formula	space group	system	theory	remark	result
W-site Zn in free-standing 2H-WSe2 single layer	-	-	r2SCAN+rVV10	such values missed their lab check	double acceptor level (-/2-) above E_v 1.94 eV; double acceptor level (-/2-) below E_c -0.24 eV; (-1/-2) charge transition level relative to the vacuum level -3.41 eV
diamond cubic Si	Fd-3m	As interstitial defect	r2SCAN with HSE06 band edges	a lower state may be missing	donor level (+/0) above E_v 0.54 eV; donor level (+/0) below E_c 0.61 eV; acceptor level (0/-) above E_v 0.93 eV; acceptor level (0/-) below E_c 0.21 eV
cubic GaAs	-	vacancy on the As sublattice, N↑ − N↓ equivalent to 0 μB at q = +3 and 1 μB at q = +2	DD-r2SCAN	one charge is never the lowest (negative U)	triple donor level (3+/2+) above E_v 0.19 eV; triple donor level (3+/2+) below E_c 1.16 eV
Cr on Mo's site in free-standing monolayer 2H-MoS2	-	-	HSE06 hybrid DFT	such values missed their lab check	donor level (+/0) above E_v -0.14 eV; donor level (+/0) below E_c 2.36 eV; (+1/0) charge transition level relative to the vacuum level -6.51 eV; acceptor level (0/-) above E_v 1.78 eV; acceptor level (0/-) below E_c 0.45 eV; (0/-1) charge transition level relative to the vacuum level -4.60 eV
rhombohedral YOF	R-3m	Ru interstitial defect	G0W0@r2SCAN + r2SCAN relaxation energies	a lower state may be missing; less sure for a partly filled d or f shell; the host's gap may be too narrow; not converged with the cell's size; not checked against measurements	double donor level (2+/+) above E_v 4.26 eV
substitutional N at the O site in amorphous In2O3	-	In–O bond distances of 2.04, 2.05 and 2.10 Å at this oxygen site before the defect is introduced	HSE06 hybrid DFT	a learned potential made the glass; not checked against measurements, and a related check on crystals missed; one site in one model; may include the glass's own relaxation	transition level (+/-) above E_v 2.05 eV
zinc blende GaSb	-	Mo interstitial defect	DD-RSH-CAM	an unsure finite-size correction; a lower state may be missing; spin-orbit coupling matters here, and is left out; less sure for a partly filled d or f shell; a charge may not be stable; this method missed its lab check	double donor level (2+/+) above E_v 0.10 eV; double donor level (2+/+) below E_c 0.92 eV
Zn2SnO4	P4122	Bi on Sn's site	DD-RSH-CAM	spin-orbit coupling matters here, and is left out; the host's gap may be too wide; this method missed its lab check	transition level (+/-) above E_v 3.71 eV; transition level (+/-) below E_c 1.07 eV
monoclinic ZrO2	-	Cr substituting for Zr, N↑ − N↓ equivalent to 1 μB at q = +1 and 2 μB at q = 0	HISS	this method missed its lab check	donor level (+/0) above E_v 0.95 eV; donor level (+/0) below E_c 5.18 eV
ZnGaInO4	P2/m	P substituting for O, no cation disorder, O site with first shell of 3 In + 1 Zn at mean distance 2.12 Å, net spin moment 1 μB in charge state +4 and 0 μB in charge state +3	HISS	it has rearranged away from the named sites; one charge is never the lowest (negative U); an unsure charge correction; this method missed its lab check	transition level (4+/3+) above E_v 2.57 eV; transition level (4+/3+) below E_c 1.48 eV
zinc-blende AlP	F-43m	H on P's site	G0W0@r2SCAN + r2SCAN relaxation energies	not converged with the cell's size; not checked against measurements	transition level (2+/0) above E_v 1.37 eV
Ge-for-Sn substitution in a freestanding 1T-phase SnS2 monolayer	-	-	HSE06 hybrid DFT	one charge is never the lowest in HSE06 (negative U); such values missed their lab check	double donor level (2+/+) above E_v 0.87 eV; double donor level (2+/+) below E_c 1.65 eV; (+2/+1) charge transition level relative to the vacuum level -6.57 eV
interstitial Na atom in low-density a-SiO2	-	ground-state site in each structural model, averaged over models	DD-PBE0 on r2SCAN geometries	not checked against measurements; the glass is a bond-switching model; charge or spin leaves the guest in some cells	donor level (+/0) above E_v 9.01 eV
an extra Al atom in hydrogenated amorphous silicon carbonitride (SiCN:H) with 21% H	-	mean over cells' lowest sites	HSE06 on r2SCAN geometries	not checked against measurements; the glass is a bond-switching model; the guest binds to a flaw of the glass in some cells; an electronic state is unsure	donor level (+/0) above E_v 1.60 eV
4H-SiC	P63mc	F substituting for C, k-type C site, M = 0 μB (q = +3), M = 1 μB (q = +2), metastable structure at q = +3	HSE06 hybrid DFT	one charge is never the lowest (negative U)	triple donor level (3+/2+) above E_v 1.20 eV; triple donor level (3+/2+) below E_c 1.94 eV
w-AlN	-	C–H defect pair (C_{N}–H_{i}), ground-state configuration in each charge state	HSE06 hybrid DFT	the pair may not be bound; not checked against measurements	transition level (0/2-) above E_v 4.47 eV; linear pressure coefficient of ε(0/-2) − E_VBM 12 meV/GPa; pressure coefficient of the depth of the (0/-2) charge transition level below the conduction band edge 31 meV/GPa
alpha-Al2O3	-	Br substituting for O, N↑ − N↓ equivalent to 1 μB at q = 0 and 0 μB at q = -1	r2SCAN meta-GGA	one charge is never the lowest (negative U); this method missed its lab check	acceptor level (0/-) above E_v 6.61 eV; acceptor level (0/-) below E_c 0.54 eV
tungstenite (WS2)	P63/mmc	Cd substituting for W	DD-RSH-CAM	-	acceptor level (0/-) above E_v 0.34 eV; acceptor level (0/-) below E_c 1.28 eV; double acceptor level (-/2-) above E_v 1.10 eV; double acceptor level (-/2-) below E_c 0.52 eV
monoclinic HfO2	P21/c	Tc substituting for Hf, N↑ − N↓ equivalent to 0 μB at q = +3 and 1 μB at q = +2	HSE06 hybrid DFT	the host itself traps this carrier about as well	triple donor level (3+/2+) above E_v 0.42 eV; triple donor level (3+/2+) below E_c 5.30 eV
Dy2O3	Ia-3	Zr on Dy's site, on the 8a site with 6 O neighbours at a mean 2.28 Å	HSE06 hybrid DFT	less sure for a partly filled d or f shell; a lower state may be missing; the host's gap may be too narrow; this method missed its lab check	donor level (+/0) above E_v 5.08 eV; donor level (+/0) below E_c 0.39 eV
zinc blende Si0.5Ge0.5	-	N substituting for Si, ordered compound, not a random alloy, M_tot(q = +1) = 0 μB, M_tot(q = 0) = 1 μB	DD-r2SCAN	-	donor level (+/0) above E_v 0.45 eV; donor level (+/0) below E_c 0.65 eV
quartz (SiO2)	P3221	As substituting for O	r2SCAN with HSE06 band edges	an unsure finite-size correction; the host's gap may be too narrow; this method missed its lab check	triple donor level (3+/2+) above E_v 1.10 eV; triple donor level (3+/2+) below E_c 6.69 eV; double donor level (2+/+) above E_v 2.20 eV; double donor level (2+/+) below E_c 5.59 eV
anatase TiO2	-	Co substituting for Ti, ground-state configuration in each charge state	r2SCAN meta-GGA	not checked against measurements	double acceptor level (-/2-) above E_v 1.84 eV; linear pressure coefficient of ε(-1/-2) − E_VBM 14 meV/GPa; pressure coefficient of the depth of the (-1/-2) charge transition level below the conduction band edge -18 meV/GPa
α-Ga2O3	R-3c	interstitial K	HSE06 + a hydrogenic model with r2SCAN's band mass	a lower state may be missing; the host's gap may be too narrow; this method missed its lab check	donor level (+/0) above E_v 4.62 eV; donor level (+/0) below E_c 0.02 eV